Calculated properties

[HSE06] CuHfSn [F-43m, #216]: E_f = -0.20 eV/atom
[SevenNet-0+D3(BJ) (machine-learned potential)] AuK4RbSb2 [R-3m, #166]: E_f = -0.48 eV/atom
[SevenNet-0 (machine-learned potential)] MoNiAl [P-6m2]: E_f = -0.25 eV/atom
[HSE06] PdTiZn2 [Pmmn, #59] (remark: doubtful: it includes the strain energy of another functional's geometry): E_f = -0.42 eV/atom
[SCAN+rVV10] Ba3Ga2O6 [I4/mmm, #139] (remark: doubtful: it includes the strain energy of another functional's geometry): E_f = -2.64 eV/atom
[vdW-DF-cx] HfPb2GeO8 [Cmm2] (remark: doubtful: it includes the strain energy of another functional's geometry): E_f = -1.82 eV/atom
[LDA] Si3Y2 [Imm2, #44]: E_f = -0.70 eV/atom
[LDA] Cd3PbS2Te2 [P3m1, #156]: E_f = -0.38 eV/atom
[SCAN+rVV10] Al4Ge2Y3 [P-62m, #189]: E_f = -0.66 eV/atom
[PBEsol] Hg2Zn3S5 [R3m]: E_f = -0.54 eV/atom
[PBEsol+D3] Na2SrO2 [P-3m1]: E_f = -2.08 eV/atom
[mBEEF] Ca2PSbSn2 [P4mm, #99]: E_f = -0.67 eV/atom